{"compound": "the reaction NiCl2* → NiCl* + Cl* on Al/Ni-terminated NiAl(110) precovered with 3.2 CH3CH(CH2)CH3 per nm²", "system": "0.94 nm² cell", "method": "RPBE//rev-vdW-DF2", "activation barrier for the back reaction starting from separately adsorbed products [eV]": 0.71, "transition-state energy relative to that on the clean surface, both referenced to the gas phase [eV]": 0.65}
{"compound": "hexagonal Zr", "space_group": "P63/mmc", "system": "hafnium diffusing by the vacancy mechanism, on the Zr sublattice, in a pair with one Zr vacancy", "method": "DFT-r2SCAN", "μ(Hf) in the lowest-energy state [Bohr magnetons]": 0, "relaxation volume Ω_rel of the lowest-energy state [Å³]": -11.1, "shortest Hf–Zr interatomic distance in the most stable configuration [Å]": 3.15}
{"compound": "α-cristobalite SiO2(101) with 4.9 single silanols per nm²", "system": "band of the O-H stretch of OH bonded to Si (the lower in wavenumber of 2 such; one mode per cell) at the reacting site after the step O-SiMe3* + Al2Me6 → O-Al2Me5* + SiMe4 (earlier: SiMe3(NMe2) binds at O-H and loses NMe2 as HNMe2), 1.6 nm² cell", "method": "DFT-PBEsol", "remark": "not checked against measurements; the product may have lower forms; rough, from few k-points", "in-plane IR intensity per cell (x + y) [km/mol]": 260}
{"compound": "cubic Ni-Al compound Ni3Al", "space_group": "Pm-3m", "system": "interstitial phosphorus (P_i), lowest-energy site, P coordinated by 6 Ni, P from PH3 with H2 released", "method": "RPBE on rescaled r2SCAN geometries", "remark": "not checked against measurements; run without spin, though r2SCAN would give the crystal moments", "E_sol (no ZPE) [eV]": 0.37, "solution energy including r2SCAN zero-point energy [eV]": 0.24}
{"compound": "silicon in place of an hafnium atom in amorphous Hf41Si11N48", "system": "averaged over the different sites", "method": "DFT-r2SCAN", "remark": "not checked against measurements; a learned potential made the glass", "E_sub with μ_Si and μ_Hf set to the bulk elements [eV]": 2.76}
{"compound": "amorphous In-Ga-Zn-O (In:Ga:Zn = 1:3:6)", "system": "Zn atom (bonded to 4 O at 1.89 to 2.01 Å), sample 7, generated by quenching, no defect introduced", "method": "HSE06 on r2SCAN geometries", "remark": "such values missed their lab check; a learned potential made the glass", "⁶⁷Zn NMR quadrupolar coupling parameter C_Q [MHz]": 18.9}
{"compound": "a-InZnO (In:Zn = 1:5)", "system": "Zn atom (bonded to 4 O; 2.97 Å from the defect) at interstitial H (charge +1; as a hydroxyl; nearest metals Zn at 2.3 Å, Zn at 2.4 Å, Zn at 2.8 Å, Zn at 2.8 Å and Zn at 2.8 Å)", "method": "HSE06 on r2SCAN geometries", "remark": "such values missed their lab check; a learned potential made the glass", "⁶⁷Zn NMR quadrupolar coupling parameter C_Q [MHz]": 12.6}
{"compound": "a-InGaO (In:Ga = 3:1)", "system": "O atom (bonded to 3 In; 3.06 Å from the defect) at interstitial H (charge -1; as a hydroxyl; nearest metals Ga at 2.3 Å, In at 2.6 Å, In at 2.8 Å, Ga at 3.0 Å and In at 3.3 Å)", "method": "DFT-r2SCAN", "remark": "such values missed their lab check; a learned potential made the glass; the structure isn't a minimum in HSE06; it may ionize in a larger cell; metals trap two of the electrons, and in HSE06 such forms are almost never as stable as charge +1; includes a lasting rearrangement of the glass", "electric quadrupole coupling constant C_Q of the O-17 nucleus [MHz]": 3.52, "η (EFG)": 0.41}